Calculated properties

Q: What does G₀W₀@r2SCAN give for MgPdO3 (R-3, No. 148)?
A: The electron Fermi-surface complexity factor from one-shot GW is 5.4, the G₀W₀ conduction-band effective mass in the light-mass direction is 1.63 m₀, the largest principal electron effective mass (G₀W₀) is 2.73 m₀, the assured electron complexity factor (G0W0) is 5.4 and the assured m*_DOS,e (G₀W₀) is 6.85 m₀.

Task: estimate the G₀W₀@r2SCAN result for Ga2GeSe (I-42d, No. 122).
Answer: electron Fermi-surface complexity factor from one-shot GW 0.9, G₀W₀ conduction-band effective mass in the light-mass direction 0.07 m₀, largest principal electron effective mass (G₀W₀) 0.07 m₀, assured electron complexity factor (G0W0) 0.9 and assured m*_DOS,e (G₀W₀) 0.06 m₀

Q: What does G₀W₀@r2SCAN give for Na6LiSc14As7S14 (P-3, No. 147)?
A: The electron Fermi-surface complexity factor from one-shot GW is 5, the G₀W₀ conduction-band effective mass in the light-mass direction is 0.35 m₀, the largest principal electron effective mass (G₀W₀) is 0.71 m₀, the assured electron complexity factor (G0W0) is 5 and the assured m*_DOS,e (G₀W₀) is 1.25 m₀.

Q: What does G₀W₀@r2SCAN give for Na4CdP2 (Pmn21)?
A: The electron Fermi-surface complexity factor from one-shot GW is 1, the G₀W₀ conduction-band effective mass in the light-mass direction is 0.12 m₀, the largest principal electron effective mass (G₀W₀) is 0.24 m₀, the assured electron complexity factor (G0W0) is 1 and the assured m*_DOS,e (G₀W₀) is 0.15 m₀.

Task: estimate the G₀W₀@r2SCAN result for NaSc2PS2 (R-3m).
Answer: electron Fermi-surface complexity factor from one-shot GW 6, G₀W₀ conduction-band effective mass in the light-mass direction 0.41 m₀, largest principal electron effective mass (G₀W₀) 2.09 m₀, assured electron complexity factor (G0W0) 6 and assured m*_DOS,e (G₀W₀) 1.83 m₀

Q: What does G₀W₀@r2SCAN give for Li4CdP2 (Cc, No. 9)?
A: The electron Fermi-surface complexity factor from one-shot GW is 1.1, the G₀W₀ conduction-band effective mass in the light-mass direction is 0.30 m₀, the largest principal electron effective mass (G₀W₀) is 0.80 m₀, the assured electron complexity factor (G0W0) is 1.1 and the assured m*_DOS,e (G₀W₀) is 0.42 m₀.

Q: What does G₀W₀@r2SCAN give for Li2TaNbO6 (R3, No. 146)?
A: The electron Fermi-surface complexity factor from one-shot GW is 3.7, the G₀W₀ conduction-band effective mass in the light-mass direction is 1.15 m₀, the largest principal electron effective mass (G₀W₀) is 2.23 m₀, the assured electron complexity factor (G0W0) is 2.2 and the assured m*_DOS,e (G₀W₀) is 3.29 m₀.

Q: What does G₀W₀@r2SCAN give for 2H-LiNbS2 (P63/mmc)?
A: The electron Fermi-surface complexity factor from one-shot GW is 6, the G₀W₀ conduction-band effective mass in the light-mass direction is 0.50 m₀, the largest principal electron effective mass (G₀W₀) is 0.68 m₀, the assured electron complexity factor (G0W0) is 6 and the assured m*_DOS,e (G₀W₀) is 2.00 m₀.